Calculated properties

Compound & Symmetry & System & Method & Remark & Midgap formation energy [eV] \\
\hline
clinoenstatite (MgSiO$_{3}$) & P2$_{1}$/c & substitutional nickel impurity at the magnesium site, at (0.25, 0.65, 0.47), Wyckoff 4e, for the growth condition that minimizes the defect's E$_{f}$ & r²SCAN with HSE06 band edges & further charges may be stable & 0.21 \\
LiCsCN$_{2}$ & P2/c & cesium vacancy, growth conditions most conducive to defect formation & r²SCAN with HSE06 band edges & further charges may be stable & 0.55 \\
Ag$_2$BeSiS$_4$ & I$\bar{4}$, No. 82 & Be$_\text{Si}$, at the chemical potential limit most favorable to the defect & r²SCAN with HSE06 band edges & further charges may be stable & 0.46 \\
Sc4C3 & I-43d & interstitial H, in the growth that favours it most & r²SCAN with HSE06 band edges & - & 1.47 \\
CuYOSe & P4/nmm & selenium-on-oxygen antisite defect, growth conditions most conducive to defect formation & r²SCAN with HSE06 band edges & - & 3.57 \\
AgInW2O8 & P2/c & In vacancy, in the growth that favours it most & r²SCAN with HSE06 band edges & - & 1.68 \\
InBi$_{3}$O$_{6}$ & R$\bar{3}$ & substitutional chlorine impurity at the oxygen site, at (0.06, 0.2, 0.39), Wyckoff 18f, defect E$_{form}$ minimized over allowed chemical potentials & r²SCAN with HSE06 band edges & further charges may be stable & 1.46 \\
Li2CaGeO4 & I-42m & Mg on Li's site, in the growth that favours it most & r²SCAN with HSE06 band edges & - & 0.25 \\
AlCuGeS$_{4}$ & I$\bar{4}$ & germanium vacancy, growth conditions most conducive to defect formation & r²SCAN with HSE06 band edges & further charges may be stable & 1.91 \\
Pt$_{3}$Ta$_{2}$Se$_{8}$ & Pbam & tantalum vacancy, growth conditions most conducive to defect formation & r²SCAN with HSE06 band edges & - & 3.28 \\
As$_{2}$SeS$_{2}$ & P2$_{1}$/c & substitutional fluorine impurity at the selenium site, growth conditions most conducive to defect formation & r²SCAN+rVV10 with HSE06 band edges & - & 1.10 \\
BaCu2Se2 & Pnma & K on Ba's site, in the growth that favours it most & r²SCAN with HSE06 band edges & - & -0.36 \\